Computed values

When cubic LiTiPtIn (F-43m) (temperature: 600, carriers: holes, doping: 19) is calculated with r2SCAN, the AMSET hole mobility along the second-best axis at 600 K is 11 cm²/Vs, the relative contribution of polar optical phonons to hole scattering in the pure crystal at 600 K is 88 %, the 1/τ_POP (holes, pure crystal, 600 K) is 81.6 per ps, the hole mobility at p = 10¹⁹ cm⁻³ and 600 K (AMSET) is 10 cm²/Vs, the AMSET electrical conductivity at 600 K for a hole concentration of 10¹⁹ cm⁻³ is 16 S/cm and the doping-optimised p-type AMSET power factor along the most favourable axis at 600 K is 85.0 μW/(cm K²).

We ran r2SCAN on tetragonal MgGe (P4/mmm) and found that its B0 is 62 GPa.